According to DFT (r2SCAN), Sb dissolved in Al at 400 K has a free energy of segregation to grain boundaries of -0.717 eV, a segregation energy at the deepest site of -1.02 eV and a volume added per dissolved atom of 12.3 Å³.
At the r²SCAN+rVV10 with HSE06 band edges level, Pbca HfO2(011) on P3121 GaPO4(10-10) shows a valence offset (film less substrate) of 3.62 eV and a conduction offset (film less substrate) of 2.92 eV.
At the r²SCAN+rVV10 level, P63/mmc Ta3AlC2(0001) on F-43m LiZnP(110) (remark: this method failed a lab check: work of separation) shows a work of separation of 2.90 J/m².
At the r²SCAN+rVV10 with HSE06 band edges level, AlInN<sub>2</sub>(010) [Pmc2<sub>1</sub>] [wurtzite (10-10)] on top of BiTaO<sub>4</sub>(010) [Pnna] shows a valence offset (film less substrate) of 0.183 eV and a conduction offset (film less substrate) of -1.52 eV.
At the r²SCAN+rVV10 level, Pt(111) on a rutile-type SnO<sub>2</sub>(110) substrate (remark: this method failed a lab check: a work of adhesion's change between two substrates) shows a work of separation of 1.66 J/m², a work of adhesion (at most twice the metal's surface energy) of 1.66 J/m² and a contact angle of 102 degrees.
According to r²SCAN+rVV10 with HSE06 band edges, Fe(111) [Im-3m]/K<sub>2</sub>PdCl<sub>6</sub>(111) [Fm-3m] (remark: this method failed a lab check: a barrier's change between two metals on one substrate) has an electron barrier of 0.446 eV and a hole barrier of 1.69 eV.
According to r²SCAN+rVV10 with HSE06 band edges, a vertical MoTeS/W<sub>0.25</sub>Mo<sub>0.75</sub>S<sub>2</sub> heterostructure of monolayers has an electron barrier from the lower sheet into the upper of -0.623 eV.
According to r²SCAN+rVV10 with HSE06 band edges, R-3m CaCN2(01-12) on Fm-3m PbTe(110) has a valence offset (film less substrate) of -1.23 eV and a conduction offset (film less substrate) of 3.24 eV.
At the r²SCAN+rVV10 level, Au(111) on a rutile-type MgF<sub>2</sub>(110) substrate shows a spacing of 2.42 Å.
According to r²SCAN+rVV10, Bi<sub>2</sub>Sn<sub>2</sub>O<sub>7</sub>(110) [Fd-3m] with an AlP(110) [F-43m] overlayer has a work of separation of 1.43 J/m², a shortest distance across of 1.71 Å and an interface dipole of 0.763 eV.
At the r²SCAN+rVV10 level, GeO<sub>2</sub>(10-10) [P3<sub>1</sub>21] with a ZrSe<sub>3</sub>(001) [P2<sub>1</sub>/m] overlayer shows a work of separation of 0.231 J/m².
At the r²SCAN+rVV10 with HSE06 band edges level, PbS(100) [Fm-3m] on top of Ag<sub>2</sub>SO<sub>4</sub>(001) [Fddd] shows a valence offset (film less substrate) of 1.69 eV and a conduction offset (film less substrate) of -1.03 eV.